Simulation summary

## non-crystalline SiO2 with 4.1 surface OH groups per square nanometer, reaction O-H* + RuO4 → O-RuO3(OH)* at a full inhibitor layer of trimethoxy(propyl)silane (bound by Si(nPr)(OMe)3 + H* → SiC5H13O2* + CH4O; 2.8 per nm²), 1.45 nm² cell, gas at 10 Pa
transition-state theory on rev-vdW-DF2//r2SCAN+rVV10 results
remark: not checked against measurements; an unconfirmed saddle; one patch of a glass that a learned potential made; the slab has a lower form; with estimated vibrations
decadic logarithm of the rate coefficient in s⁻¹ for reaction out of the adsorbed state at 250 °C: -6.3

## atomic H adsorbed on Pt(111), with a quarter layer of O in fcc hollows (2×2), coverage 0.94 per nm²
rev-vdW-DF2 results
minimum H-Pt distance between adsorbate H and surface Pt: 1.56 Å